First-principles data

| Crystal | Symmetry | System | Functional | Result |
|---|---|---|---|---|
| orthorhombic LiInSiO₄ | Pnma | neutral vacancy on the oxygen sublattice (V_O), O-rich | r2SCAN | ΔEf 5.20 eV |
| orthorhombic ZrPdSi | Pnma | - | PBEsol | K0 178 GPa |
| monoclinic Sr₂Ti₃O₈ | C2/m | substitutional scandium on the titanium site (Sc_Ti) | the study of a defect (r2SCAN, against HSE06's band edges, with one trapped carrier's self-interaction removed) | E_form (mid-gap Fermi level, growth conditions favoring the defect) 0.52 eV |
| tetragonal Pd₄S(102) surface | P4̄2₁c | - | r2SCAN | surface energy γ 1.21 J m⁻² |
| tetragonal HfNi₄As₂ | P4₂/mnm | - | r2SCAN | crystal density 10.26 g cm⁻³; energy relative to competing phases 12 meV per atom; E_coh 4.89 eV atom⁻¹; electronic density of states at the Fermi level N(EF) 0.84 per eV per atom |
| Sc3ZnO | Pm-3m | - | r2SCAN | surface energy of the most stable facet and termination 1.31 J m⁻²; work function Φ for the most stable facet and termination 3.07 eV |
| trigonal LaHfSbO₆ | P312 | - | HSE06 | calculated E_gap 5.23 eV |
| monoclinic Ti₃Ta₂C₄ | C2/m | - | r2SCAN | K0 234 GPa |
| monoclinic SnNb₂O₆ | C2/c | - | r2SCAN+rVV10 | crystal density 5.74 g cm⁻³; energy relative to competing phases -34 meV per atom; E_coh 6.40 eV atom⁻¹ |
| tetragonal BaPdF₄ | I4/mcm | - | r2SCAN | elongation of the Wulff shape 1; equilibrium crystal shape (ECS) flatness 1.483; percentage area of the main crystallographic form in the equilibrium habit 47 %; average surface energy γ_avg of the Wulff particle 0.38 J m⁻²; E_form (5 nm NP) -2.760 eV atom⁻¹ |
| monoclinic Cu₆ZnAl₃(001) surface | P2₁/m | - | r2SCAN | work function Φ 4.57 eV |
| orthorhombic Sr₃NiZn₂(101) surface | Pnma | - | r2SCAN+rVV10 | work function Φ 2.56 eV |